Computed values

DFT-r2SCAN run on LiGdCr2O8 (#119) finished: mean Bader basin volume V_Bader of Li = 3.8 Å³, mean Bader basin volume V_Bader of Gd = 13.8 Å³, mean Bader basin volume V_Bader of Cr = 7.0 Å³, mean Bader basin volume V_Bader of O = 15.6 Å³
r2SCAN+rVV10 run on RbNdTe2 (#166) finished: mean Bader basin volume V_Bader of Rb = 29.8 Å³, mean Bader basin volume V_Bader of Nd = 21.7 Å³, mean Bader basin volume V_Bader of Te = 52.0 Å³
r2SCAN+rVV10 run on As2Se2Cl (P-1) finished: mean Bader basin volume V_Bader of As = 24.3 Å³, mean Bader basin volume V_Bader of Se = 31.5 Å³, mean Bader basin volume V_Bader of Cl = 33.6 Å³
DFT-r2SCAN run on BaCaMg2 (P4/mmm) finished: mean Bader basin volume V_Bader of Ba = 36.0 Å³, mean Bader basin volume V_Bader of Ca = 19.0 Å³, mean Bader basin volume V_Bader of Mg = 45.2 Å³
DFT-r2SCAN run on Ca2Rh4ZnSb3 (#115) finished: mean Bader basin volume V_Bader of Ca = 14.1 Å³, mean Bader basin volume V_Bader of Rh = 22.2 Å³, mean Bader basin volume V_Bader of Zn = 14.8 Å³, mean Bader basin volume V_Bader of Sb = 23.5 Å³
r2SCAN+rVV10 run on BaN (#12) finished: mean Bader basin volume V_Bader of Ba = 29.7 Å³, mean Bader basin volume V_Bader of N = 18.2 Å³
r2SCAN+rVV10 run on Rb2Ba3Cu2Sb2S10 (#12) finished: mean Bader basin volume V_Bader of Rb = 26.6 Å³, mean Bader basin volume V_Bader of Ba = 25.8 Å³, mean Bader basin volume V_Bader of Cu = 13.1 Å³, mean Bader basin volume V_Bader of Sb = 24.6 Å³, mean Bader basin volume V_Bader of S = 27.9 Å³
r2SCAN+U+rVV10 run on Ag6MnCl12 (#148) finished: mean Bader basin volume V_Bader of Ag = 18.2 Å³, mean Bader basin volume V_Bader of Mn = 10.0 Å³, mean Bader basin volume V_Bader of Cl = 25.9 Å³
r2SCAN+rVV10 run on ordered NiTe1.5Se0.5 (#12) finished: mean Bader basin volume V_Bader of Ni = 12.0 Å³, mean Bader basin volume V_Bader of Te = 27.0 Å³, mean Bader basin volume V_Bader of Se = 24.0 Å³
DFT-r2SCAN run on Zr3Ni2PtZn3 (#189) finished: mean Bader basin volume V_Bader of Zr = 14.3 Å³, mean Bader basin volume V_Bader of Ni = 18.0 Å³, mean Bader basin volume V_Bader of Pt = 21.9 Å³, mean Bader basin volume V_Bader of Zn = 14.8 Å³
DFT-r2SCAN run on ordered BeTe0.6Se0.4 (#119) finished: mean Bader basin volume V_Bader of Be = 2.7 Å³, mean Bader basin volume V_Bader of Te = 40.5 Å³, mean Bader basin volume V_Bader of Se = 34.3 Å³
DFT-r2SCAN run on Ru2Si (#139) finished: mean Bader basin volume V_Bader of Ru = 14.9 Å³, mean Bader basin volume V_Bader of Si = 8.8 Å³